Task: estimate the DFT-r2SCAN result for P substitution for Si at the (101) TB in MnP-type NiSi (solute on the Si site 1.8 Å away from the interface plane, boundary area of 1.01 nm² per solute atom) (remark: not checked against measurements).
Answer: energy change on moving the solute from a substitutional site in bulk NiSi to the segregation site -0.05 eV